gallium(III) antimonide [F-43m], Lomer edge dislocation, Burgers vector 1/2⟨110⟩, line along ⟨110⟩, glide plane (001), core structure: 5/7 ring, dipole array with cores 22 Å apart
functional: r²SCAN
remark: not checked against measurements; the crystal between the cell's cores is strongly sheared
minimum Voronoi atomic volume deviation from the bulk value in the Sb dislocation core: -9.7 %
most positive relative deviation of an atom's Voronoi cell volume from its bulk value at the Sb core: 20.7 %

germanium [Fd-3m], perfect 60° dislocation, Burgers vector 1/2⟨110⟩, line along ⟨110⟩, glide plane (111), core structure: glide set, with a 5/7 ring and a single period, dipole array with cores 20 Å apart
functional: r²SCAN
remark: not checked against measurements
lowest Voronoi volume change per atom with respect to the bulk, dislocation core: -7.7 %
most positive relative deviation of a core atom's Voronoi cell volume from its bulk value: 13.7 %

boron monophosphide [F-43m], Frank partial of vacancy type, Burgers vector 1/3⟨111⟩, line along ⟨110⟩, fault plane (111), core structure: 5/7 ring, with every atom fourfold, dipole array with cores 13 Å apart
functional: r²SCAN
remark: not checked against measurements
minimum Voronoi atomic volume deviation from the bulk value in the B dislocation core: -12.3 %
most positive relative deviation of an atom's Voronoi cell volume from its bulk value at the B core: 11.6 %

aluminum monophosphide [F-43m], 90° Shockley partial, Burgers vector 1/6⟨112⟩, line along ⟨110⟩, glide plane (111), core structure: glide set, with the single-period reconstruction, dipole array with cores 19 Å apart
functional: r²SCAN
remark: not checked against measurements
minimum Voronoi atomic volume deviation from the bulk value in the Al dislocation core: -5.1 %
most positive relative deviation of an atom's Voronoi cell volume from its bulk value at the Al core: 7.6 %

hafnium metal [P6<sub>3</sub>/mmc], prismatic ⟨a⟩ edge dislocation, Burgers vector 1/3⟨11-20⟩, line along [0001], glide plane (1-100), dipole array with cores 24 Å apart
functional: GGA-PBEsol
remark: not checked against measurements
lowest Voronoi volume change per atom with respect to the bulk, dislocation core: -4.8 %
most positive relative deviation of a core atom's Voronoi cell volume from its bulk value: 11.9 %
edge-component core width (25%–75% of the slip): 10.7 angstrom

molybdenum [Im-3m], ⟨100⟩ edge dislocation, Burgers vector ⟨100⟩, line along ⟨011⟩, glide plane (011), dipole array with cores 20 Å apart
functional: GGA-PBEsol
remark: not checked against measurements
lowest Voronoi volume change per atom with respect to the bulk, dislocation core: -6.2 %
most positive relative deviation of a core atom's Voronoi cell volume from its bulk value: 23.7 %

palladium [Fm-3m], 1/2⟨110⟩ 60° dislocation, Burgers vector 1/2⟨110⟩, line along ⟨110⟩, glide plane (111), dipole array with cores 24 Å apart
functional: GGA-PBEsol
remark: not checked against measurements
lowest Voronoi volume change per atom with respect to the bulk, dislocation core: -2.4 %
most positive relative deviation of a core atom's Voronoi cell volume from its bulk value: 6.2 %
edge-component core width (25%–75% of the slip): 9.8 angstrom

indium mononitride [P6<sub>3</sub>mc], threading screw (c-type) dislocation, Burgers vector [0001], line along [0001], core structure: double 6 ring, with its middle columns unbonded, dipole array with cores 21 Å apart
functional: r²SCAN
remark: not checked against measurements
lowest Voronoi volume change per atom with respect to the bulk, dislocation core: -3.4 %
most positive relative deviation of a core atom's Voronoi cell volume from its bulk value: 9.8 %

gallium mononitride [P6<sub>3</sub>mc], basal 30° Shockley partial, Burgers vector 1/3⟨1-100⟩, line along ⟨11-20⟩, glide plane (0001), core structure: Ga core: glide set, with its core atoms paired along the line; N core: glide set, unreconstructed, dipole array with cores 15 Å apart
functional: r²SCAN
remark: not checked against measurements
minimum Voronoi atomic volume deviation from the bulk value in the N dislocation core: -4.1 %
most positive relative deviation of an atom's Voronoi cell volume from its bulk value at the N core: 15.4 %

V [Im-3m], 1/2⟨111⟩ screw dislocation, Burgers vector 1/2⟨111⟩, line along ⟨111⟩, dipole array with cores 22 Å apart
functional: GGA-PBEsol
remark: not checked against measurements
lowest Voronoi volume change per atom with respect to the bulk, dislocation core: -0.8 %
most positive relative deviation of a core atom's Voronoi cell volume from its bulk value: 2.0 %

wolfram [Im-3m], 1/2⟨111⟩ 71° mixed dislocation, Burgers vector 1/2⟨111⟩, line along ⟨111⟩, glide plane (110), dipole array with cores 22 Å apart
functional: GGA-PBEsol
remark: not checked against measurements
lowest Voronoi volume change per atom with respect to the bulk, dislocation core: -5.0 %
most positive relative deviation of a core atom's Voronoi cell volume from its bulk value: 13.2 %
edge-component core width (25%–75% of the slip): 5.2 angstrom